Q: What does DFT (r2SCAN) give for ordered Cd₀.₅Zn₀.₅Te in Pmm2, No. 25 (-2% biaxial strain in the (001) plane)?
A: The lowest optical phonon at the zone centre (negative if imaginary) is 26.80 cm⁻¹.

Task: estimate the rMS-RPBEl result for Co2AgAl in P3m1.
Answer: magnetic moment 0.9 μB/atom

Task: estimate the SevenNet-0 (machine-learned potential) result for CuAl₄Si in I4₁/amd, No. 141 (remark: without LO-TO splitting).
Answer: highest zone-center phonon 315 cm-1

Q: What does DFT (PBEsol) give for Cu₂InScSe₃S in P1, No. 1 (remark: without LO-TO splitting)?
A: The highest zone-center phonon is 346 cm-1.

Task: estimate the DFT (PBEsol) result for Li₄CdN₂ in R-3m, No. 166.
Answer: formation energy -0.3 eV/atom

Q: What does r2SCAN+D3(BJ)-ATM give for AsPS3 in Pc?
A: The hole mass (harmonic mean over directions) is 1.717 m_e and the energy of mixing from As2S3 and P2S3 in the P21/c structure is -2.698 meV/atom.

Q: What does hybrid DFT (HSE06) give for Li₅H₄F in C2/m, No. 12?
A: The electron effective mass is 0.81 m_e.

Task: estimate the hybrid DFT (HSE06) result for YTiSi in P4/nmm, No. 129.
Answer: volume 20 Å³/atom

Q: What does PET-OMat-S (machine-learned potential) give for ordered Ta₁.₅Nb₀.₅WRu in Pmm2, No. 25?
A: The shear modulus (Hill average) is 99.19 GPa, the Young's modulus (Hill average) is 261.6 GPa, the Poisson's ratio (Hill average) is 0.319, the longitudinal speed of sound in a polycrystal is 4.967 km/s, the transverse speed of sound in a polycrystal is 2.562 km/s and the elastic Debye temperature is 335.1 K.

Task: estimate the MACE-MPA-0 (machine-learned potential) result for HgMg3STe3 in P3m1.
Answer: bulk modulus 37 GPa

Task: estimate the hybrid DFT (HSE06) result for SrNi in P63/mmc.
Answer: shear modulus (Hill average) 20.19 GPa, Young's modulus (Hill average) 52.00 GPa, elastic constant C11 63.78 GPa, elastic constant C12 26.68 GPa, elastic constant C13 26.13 GPa and elastic constant C33 84.99 GPa

Task: estimate the hybrid DFT (HSE06) result for Ag2CdSiSe2Te2 in C2.
Answer: highest zone-centre vibration of the computed cell 402.4 cm⁻¹

Q: What does MS0 give for Na₂LiMoF₆ in Fm-3m, No. 225?
A: The largest spin moment on one atom is 2.552 μB.

Task: estimate the DFT (PBEsol) result for Pb₄SnS₃Te₂ in Imm2, No. 44.
Answer: formation energy -0.4 eV/atom

Q: What does SevenNet-l3i5 (machine-learned potential) give for Nb5Ni in P4/mmm?
A: The elastic constant C44 is 27.89 GPa, the Poisson's ratio (Hill average) is 0.409, the longitudinal speed of sound in a polycrystal is 5.031 km/s, the transverse speed of sound in a polycrystal is 1.977 km/s and the elastic Debye temperature is 258.7 K.

Task: estimate the mBEEF result for La₂Rh₃Au in R-3m, No. 166.
Answer: formation energy -0.8 eV/atom